With r²SCAN+rVV10, we obtain for the (0 0 1) face of Ag2HgSiTe4 in I-42m, #121 (half a plane of Ag termination above 2 Te) a tensile surface stress averaged over directions of 0.3 N/m.

With r2SCAN meta-GGA, we obtain for the (2 1 1) face of Ir3Si7 in Im-3m, #229 (half a plane of Si termination above 2 Si) a tensile surface stress averaged over directions of 0.2 N/m.